Simulation summary

PdCa₂O₄ (space group Cmmm) by LDA → calculated smallest direct gap 1.349 eV
Ti₃TaSi₄ (space group Pm) by HSE06 → volume 15 Å³/atom
BaPt2Zn3 (space group P6/mmm) by r2SCAN → resistivity times mean free path, ρλ (along c) 8.132 10⁻¹⁶ Ω m²
InSb (space group P21/m) by PBEsol → phonon-limited resistivity at 300 K 24 μΩ cm
TaTlRb₂Se₄ (space group I4̄2m) by PBEsol (remark: without LO-TO splitting) → highest zone-center phonon frequency 271 cm-1
ZnBaOS (space group P6₃mc) by r2SCAN → lattice constant a 4.056 Å, lattice constant c 12.05 Å, density 4.849 g/cm³, mean distance to the nearest neighbour 2.186 Å
TaLiNa₂S₄ (space group P4̄2m), +2% uniaxial strain along [100], other dimensions held by HSE06 → lowest optical phonon at the zone centre (negative if imaginary) 50.73 cm⁻¹
SnH₄ (space group C2/c), at 3 GPa by r2SCAN+D3(BJ)-ATM → volume 11 Å³/atom
ZrCs₂Br₅I (space group I4mm), -1.6% biaxial strain in the (100) plane by DD-RSH-CAM → calculated smallest direct gap 4.612 eV
Ta2Nb7 (space group C2/m) by HSE06 → formation energy 0.0 eV/atom
TiTe₂Se (space group P2₁/m) by r2SCAN (remark: doubtful: it includes the strain energy of another functional's geometry) → energy of mixing from TiSe3 and TiTe3 in the P21/m structure -7.025 meV/atom
BiCa₂ScO₆ (space group R3), +3.38% shear strain between [0001] and [11-20] by WC → calculated band gap 2.4 eV
BeRbCl₃ (space group Cmc2₁) by r2SCAN → lowest optical phonon at the zone centre (negative if imaginary) 41.78 cm⁻¹, mean electronic relative permittivity 2.437, long-wavelength refractive index (mean over directions) 1.561
Ca2AgO6I (space group R3), +1.5% uniaxial strain along [1-100] by r2SCAN → uniaxial stress, positive in tension 1.424 GPa
2H-SiC, +6.75% shear strain between [11-20] and [1-100] by DD-RSH-CAM → calculated smallest direct gap 5.103 eV; vs measured: unstrained SiC (3C, F-43m): smallest direct gap = 6.0 eV (298 K)
MgY2SiO6 (space group I4/m) by r2SCAN → formation energy -3.5 eV/atom